| Crystal | Space group | Case | Method | Remark | Result |
|---|---|---|---|---|---|
| Zr2Pt3Se10 | C2/m | - | HSE06+D3(BJ) | - | theoretical band gap 0.99 eV |
| TaMoReSe6 | Cm | isolated sheet, 1L | r2SCAN+D3(BJ) | - | conduction band minimum below the vacuum level 4.22 eV |
| CsBeBr3 | Cmc21 | (010) surface, 14.2 Å film | DFT-PBEsol | doubtful: the cells may differ in a second way, such as a distortion that only some of them made, so their differences needn't come from the stated change | conduction band minimum below the vacuum level 1.79 eV |
| Mg3Pt7 | - | (100) slab, slab thickness ca. 14 Å, Miller indices {110} in the underlying cubic lattice, In substitution at the outermost Mg positions | DFT-PBEsol | - | avg. NN distance rNN 2.706 Å; vertical distance between the top and bottom atoms 12.72 Å; first-neighbor distance from a substitutional site to the film's host atoms 2.779 Å |
| Mn3Pt2Ni5 | Pmmm | (110)-oriented surface, 4.2 Å slab | DFT (r2SCAN) | - | net magnetization 1.70 Bohr magnetons per atom |
| A-site-ordered perovskite SrFe4Cu3O12 | - | - | BEEF-vdW | - | density of electronic states g(E) within roughly 0.4 eV on either side of the Fermi level 0.478 states/eV per atom; spin polarization near EF -23.56 %; maximum site-projected spin moment 2.568 μB |
| Co4NiAl3 | R3m | - | DFT-PBEsol | - | density of electronic states g(E) within roughly 0.2 eV on either side of the Fermi level 0.946 states/eV per atom; spin polarization near EF -46.20 %; maximum site-projected spin moment 1.754 μB |
| V4CrMn3 | P4/mmm | W substituting for Cr, 1 in 4 | optB88-vdW | doubtful: the average over energy may be far from the value at the Fermi level itself, and can even change the other way | density of electronic states g(E) within roughly 0.4 eV on either side of the Fermi level 0.613 states/eV per atom |
| BaFeRhP2 | I-4m2 | neutral Rh-on-Fe antisite defect (RhFe), 25-atom supercell | vdW-DF-cx | - | density of electronic states g(E) within roughly 0.4 eV on either side of the Fermi level 0.537 states/eV per atom |
| Ca3Mg4 | P6_3/m | neutral Ca interstitial (Ca(i)), 28-atom supercell | DFT-PBEsol | - | density of electronic states g(E) within roughly 0.4 eV on either side of the Fermi level 0.790 states/eV per atom |
| KIrS2 | - | (11-20) slab, thickness ≈ 11 Å, indices referred to the ordered cell | WC | - | VBM depth below vacuum 3.32 eV |
| Hf4Fe2PdPtSb4 | I-4 | - | DFT (r2SCAN) | - | Debye temperature (elastic) 313.6 K |
| Sn3Ge2SiN8 | R3m | neutral Ge monovacancy (VGe) (6-fold site), 56-atom supercell | hybrid DFT (HSE06) | - | theoretical max. energy gap near EF 1.156 eV; net spin magnetisation per cell 4 μB; maximum site-projected spin moment 0.527 μB |
| Hg2Zn3S5 | Imm2 | (100)-oriented surface, 7.8 Å slab | GAM | - | VBM depth below vacuum 6.02 eV |
| Th2S2SeH2 | - | As substituting for Se in a sheet, 1 in 4 | DFT (r2SCAN) | - | net spin magnetisation per cell 1 μB; maximum site-projected spin moment 0.376 μB |
| rock-salt PuAs | - | - | HSE12s | - | atomic volume 26.1 Å3/atom |
| KAuTe2 | P4/mbm | (100)-oriented surface, 4.0 Å slab | hybrid DFT (HSE06) | - | theoretical minimum direct band gap 1.800 eV |
| Ga5AlN3P3 | Cm | - | DFT (r2SCAN) | - | length of lattice vector a 11.53 Å; b-axis length 3.536 Å; length of lattice vector c 9.858 Å |
| ScHfCu | I4mm | (110)-oriented surface, 6.7 Å slab | hybrid DFT (HSE06) | - | theoretical band gap 0.00 eV |
| Al2Ga2SeTe5 | P1 | - | r2SCAN0 | doubtful | theoretical band gap 1.85 eV |
| Ga2BN2P | Imm2 | (100)-oriented surface, 8.0 Å slab | HISS | - | VBM depth below vacuum 6.23 eV |
| Hf4SbAs2P | P-6m2 | (11-20)-oriented surface, 5.6 Å slab | hybrid DFT (HSE06) | doubtful: it includes the strain energy of another functional's geometry | surface energy γ 1.51 J/m² |
| K2Li2SeTe | P4mm | P dopant on a Te site (PTe), 1 in every 4 substituted | hybrid DFT (HSE06) | - | theoretical max. energy gap near EF 2.358 eV; theoretical gap between the highest occupied and lowest unoccupied levels 0.000 eV; net spin magnetisation per cell 1 μB; maximum site-projected spin moment 0.319 μB |
| MnFe5Ni4 | P4mm | - | SevenNet-l3i5 (machine-learned potential) | - | B0 182 GPa |
| CdSn4Te5 | I4/m | (100)-oriented surface, 19.7 Å slab | optB86b-vdW | - | theoretical band gap 0.00 eV |
| CdHg4Se2S3 | C2 | - | PET-OMAD-S (machine-learned potential) | - | formation energy per atom -0.27 eV atom⁻¹ |
| Hf3NbMo2N6 | R3 | Zr dopant on a Hf site (ZrHf) (site 3 of 3), 1 in every 12 substituted | SCAN+rVV10 | doubtful: it includes the strain energy of another functional's geometry | energy of substitution 0.09 eV |
| Ca2SnTe3 | P-3m1 | (11-20)-oriented surface, 11.1 Å slab | TASK | - | conduction band minimum below the vacuum level 2.35 eV |
| BaMg2Ga6 | Immm | K dopant on a Ba site (KBa), 1 in every 4 substituted | WC | - | density of electronic states g(E) within roughly 0.4 eV on either side of the Fermi level 0.330 states/eV per atom |
| ScAgH4Cr2O10 | P-1 | - | hybrid DFT (HSE06) | - | theoretical max. energy gap near EF 3.382 eV; theoretical gap between the highest occupied and lowest unoccupied levels 3.382 eV |
| InGa3As4 | Amm2 | - | DFT-PBEsol | - | atomic volume 25.4 Å3/atom |
| CsCl-type DyAl | - | - | DFT (LDA) | - | net magnetization 2.58 Bohr magnetons per atom |